Computed values

Compound  Case  Functional  Remark  Quadrupole coupling constant C_Q of ¹¹⁵In [MHz]
low-density amorphous structure of InGaZnO4 at 5.24 grams per cubic centimetre  In atom (bonded to 5 O; 3.68 Å from the defect) at an O vacancy (charge +2; the missing O was bonded to 1 Ga and 3 Zn; nearest metals Zn at 1.8 Å, Ga at 2.0 Å, Zn at 2.8 Å, Zn at 2.8 Å and In at 3.5 Å)  LAK on r²SCAN geometries  such values missed their lab check, which had only other elements; a learned potential made the glass; includes a lasting rearrangement of the glass; the sign means little, as η is near 1  -130